First-principles data

[PBEsol] bcc Mo Σ5 (001) twist grain boundary containing Pd, one solute per 0.99 nm² of boundary area (remark: only its sign in r2SCAN was checked against measurements): effect of solute on work of separation, per solute atom, Rice-Wang (positive = cohesion-enhancing, negative = embrittling), without solute rearrangement to other surface sites = -0.96 eV
[RPBE] P at the Σ13 (320)[001] symmetric tilt grain boundary in fcc Cu, one solute per 0.69 nm² of boundary area (remark: only its sign in r2SCAN was checked against measurements): solute-induced change in the work of separation per solute atom in the Rice-Wang model, lowest-energy site on either fracture surface (negative = embrittling) = -0.59 eV